r²SCAN gives Sr6TiO8 [Fm-3m] (remark: without LO-TO splitting) a highest Γ-point phonon frequency of 549 1/cm. r2SCAN + SOC gives p-type carriers in YAgO2 [P63/mmc] a Seebeck coefficient at 600 K and a carrier concentration of 1e+18 cm⁻³ of 845 μV K⁻¹, a Seebeck coefficient at 600 K and a carrier concentration of 1e+19 cm⁻³ of 647 μV K⁻¹, a Seebeck coefficient at 600 K and a carrier concentration of 1e+20 cm⁻³ of 448 μV K⁻¹ and a Seebeck coefficient at 600 K and a carrier concentration of 1e+21 cm⁻³ of 248 μV K⁻¹. r²SCAN gives poitevinite (CuSO4·H2O) (remark: without LO-TO splitting) a highest Γ-point phonon frequency of 3455 1/cm. r2SCAN+rVV10 gives GeSeS [P21/c] (at a temperature of 300 K) a lattice thermal conductivity of 2.5 W/mK, a lattice thermal conductivity κ_l in the absence of isotopic disorder of 2.6 W/mK, a lattice contribution to the thermal conductivity with 100 nm grains of 1.8 W/mK, a thermal diffusivity of the lattice of 1.7 mm²/s, a C_V of 1.46 MJ/(m³ K) and an anharmonic phonon linewidth as a percentage of phonon frequency (weighted by heat capacity) of 1.1. HSE06 + SOC predicts that holes in Bi2GeSe4 [R-3m] has a Seebeck coefficient at 600 K and a carrier concentration of 1e+18 cm⁻³ of 340 μV K⁻¹, a Seebeck coefficient at 600 K and a carrier concentration of 1e+19 cm⁻³ of 366 μV K⁻¹, a Seebeck coefficient at 600 K and a carrier concentration of 1e+20 cm⁻³ of 234 μV K⁻¹ and a Seebeck coefficient at 600 K and a carrier concentration of 1e+21 cm⁻³ of 112 μV K⁻¹. r2SCAN + SOC predicts that free carriers (electrons) in melilite-type Ho2Be2SiO7 has a Seebeck coefficient at room temperature and a carrier concentration of 1e+18 cm⁻³ of -426 μV K⁻¹, a Seebeck coefficient at room temperature and a carrier concentration of 1e+19 cm⁻³ of -234 μV K⁻¹, a Seebeck coefficient at room temperature and a carrier concentration of 1e+20 cm⁻³ of -81 μV K⁻¹ and a Seebeck coefficient at room temperature and a carrier concentration of 1e+21 cm⁻³ of -14 μV K⁻¹. r²SCAN gives WO3 [P21/c] a ν of the strongest IR band of 626 1/cm, a highest infrared intensity among the vibrational modes of 2169 km/mol, a sum of IR intensities of 9126 km/mol and a highest polar LO phonon frequency of 1039 1/cm. r2SCAN + SOC gives Ag2SnSiTe4 [Fmm2] (remark: The undoped crystal's own electrons and holes change the coefficient by 10 μV/K or more up to 10¹⁸ per cm³ at 600 K and up to 10¹⁹ at 900 K, and the second set's often at heavier doping and lower temperature too. Those values, of which some even have their sign reversed, hang on the gap, and on giving electrons and holes the same relaxation time. r2SCAN usually makes a gap too narrow. HSE06 gives these bands a gap of 0.70 eV) an intrinsic c-axis conductivity per unit relaxation time (σ_c/τ) at room temperature of 0.00030 ×10¹⁸ per Ω m s, an intrinsic c-axis conductivity per unit relaxation time (σ_c/τ) at T = 600 K of 0.052 ×10¹⁸ per Ω m s and an intrinsic c-axis conductivity per unit relaxation time (σ_c/τ) at T = 900 K of 0.36 ×10¹⁸ per Ω m s.